First-principles data

Within LDA, an atomically thin sheet of V$_{2}$Cl$_{3}$Br$_{3}$ (remark: doubtful) is found to have an electron work function of 5.98 eV. Within PBE+D4, a sheet of Bi3SbTe6 [Cm] (2 layers) (remark: doubtful) is found to have an EA of 4.50 eV. A (11$\bar{2}$0)-oriented surface of VTaC [P3m1, No. 156] (4.5 Å thick film) was studied in PBEsol, where its theoretical band gap equals 0.00 eV. Within PBE, a neutral vacancy on the Cd sublattice in CdSiN$_{2}$ [R3m, No. 160] (calculated in a cell of 28 atoms) is found to have an average displacement of first-nearest-neighbor atoms away from the defect site of -0.106 Å and a largest host-atom relaxation distance of 0.221 Å. NiIr3Ge2Si2 [Fmm2] was studied in PBE, where its mass per unit volume equals 12.32 g/cm³, its nearest-neighbor distance averaged over all atoms equals 2.492 Å, its lattice constant a equals 5.928 Å, its cell length b equals 7.377 Å, its c lattice constant equals 10.31 Å and its mean Ni–neighbor distance (10 nearest neighbors) equals 2.701 Å. A neutral vacancy on the O sublattice (site 4 of 5) in In$_{2}$GeSiO$_{7}$ [Cm, No. 8] (33-atom supercell, elemental reference states) was studied in LDA (remark: doubtful: it includes the strain energy of another functional's geometry), where its formation energy E$_{f}$ equals 5.60 eV. A (001)-oriented surface of MoW$_{2}$Si$_{6}$ [C222, No. 21] (19.8 Å thick film) was studied in PBEsol, where its γ$_{surf}$ equals 2.24 J/m^2. A neutral P vacancy (site 3 of 5) in InGa4P5 [Cm] (30-atom cell) was studied in PBEsol (remark: doubtful), where its total magnetization of the cell equals 0.112 μB and its max. atomic spin moment m$_{s}$ equals 0.015 μB.